Task: estimate the PET-OMat-S (machine-learned potential) result for a (110)-oriented Ge2Sn surface [Imma, orthorhombic] (4.0 Å film with H-terminated surfaces).
Answer: surface energy relative to the bulk and H2 molecules 0.300 J/m²

Task: estimate the GGA-PBEsol result for a (010)-oriented GeSi2Sn3 surface [Cm, monoclinic] (6.4 Å film with H-terminated surfaces).
Answer: surface energy relative to the bulk and H2 molecules 0.292 J/m²

Task: estimate the r2SCAN meta-GGA result for the (100) surface of Ge4Si [C2/m] (17.2 Å film, hydrogen-capped).
Answer: surface energy relative to the bulk and H2 molecules 0.473 J/m²

Task: estimate the GGA-PBEsol result for a (100)-oriented ordered Si0.5Sn0.5 surface [Pnnm, orthorhombic] (12.0 Å film with H-terminated surfaces).
Answer: surface energy relative to the bulk and H2 molecules 0.496 J/m²

Task: estimate the r2SCAN meta-GGA result for the (311) surface of diamond cubic Si [Fd-3m] (9.8 Å film, hydrogen-capped).
Answer: surface energy relative to the bulk and H2 molecules 0.386 J/m²

Task: estimate the DFT-LDA result for a (110)-oriented ordered Sn0.2Ge0.4Si0.4 surface [C2/m, monoclinic] (8.0 Å film with H-terminated surfaces) (remark: doubtful: it includes the strain energy of another functional's geometry).
Answer: surface energy relative to the bulk and H2 molecules 0.286 J/m²

Task: estimate the r2SCAN meta-GGA result for a (010)-oriented Ge2Si3Sn surface [Cm, monoclinic] (6.0 Å film with H-terminated surfaces).
Answer: surface energy relative to the bulk and H2 molecules 0.226 J/m²

Q: What does r2SCAN+rVV10 give for a (001)-oriented Si5Sn2 surface [C2/m, monoclinic] (9.2 Å film with H-terminated surfaces)?
A: The surface energy relative to the bulk and H2 molecules is 0.494 J/m².